[PBE0-D3(BJ)] the gas-phase reaction Re(SiH3)(CO)5 → Re(CO)5 + SiH3 (remark: not checked against measurements): bond dissociation energy at 298 K (as an enthalpy) = 275.8 kJ/mol, ΔS(298 K, 1 bar) for the reaction = 166 J/(mol K)